compound & system & theory & remark & result \\
\hline
amorphous SiO$_{2}$ surface with an OH density of 4.1 nm⁻² & reaction O-H* + Mo(PhEt)2 → O-Mo(PhEt)(PhEt·H)* (Mo(PhEt)2 = bis(ethylbenzene)molybdenum) at a full inhibitor layer of bis(dimethylamino)dimethylsilane (bound by SiMe2(NMe2)2 + H* → SiC4H12N* + C2H7N; 2.1 per nm²), less one molecule per cell,, surface cell area 1.45 nm² & r2SCAN+rVV10 & not checked against measurements; a lower path may exist; a spectator ligand has slipped on or left its metal; an unconfirmed saddle; one patch of a glass that a learned potential made; the reference layer relaxed to a lower form; the slab has a lower form & apparent barrier (transition state vs. separated reactants) 1.62 eV; activation barrier from the adsorbed state 2.54 eV; shift of the transition-state energy by the inhibitor, inhibited less uninhibited surface, each at its best site 1.72 eV \\
bare ruthenium(0001) & reaction MoCl5 → MoCl4* + Cl* at a full inhibitor layer of acetic acid (bound by AcOH → C2H3O2* + ½ H2; 7.6 per nm²), surface cell area 1.57 nm² & optB88-vdW//r2SCAN+rVV10 & not checked against measurements; the inhibitors move aside, over an unknown barrier & apparent barrier (transition state vs. separated reactants) 0.81 eV; shift of the transition-state energy by the inhibitor, inhibited less uninhibited surface, each at its best site 5.76 eV \\